First-principles data

Sc2Pt8P (P4/mmm), at 3 GPa by PBEsol → electronic density of states near the Fermi level (within about 0.4 eV) 0.377 states/eV per atom
Sn2Fe2Ag4Se7S (Pm, #6), under 4 GPa by LDA → electronic density of states near the Fermi level (within about 0.4 eV) 0.428 states/eV per atom, maximum spin magnetic moment on a single atom 2.934 μB
W6Ti7O30 (P3, #143) by BLYP → enthalpy of formation -2.8 eV atom⁻¹
Zn2PbSrO2S2 (P3m1, #156) by rev-vdW-DF2 → cell length a 3.873 Å, unit-cell parameter c 11.93 Å, crystallographic density Dx 5.588 g cm⁻³, ⟨dNN⟩ 2.163 Å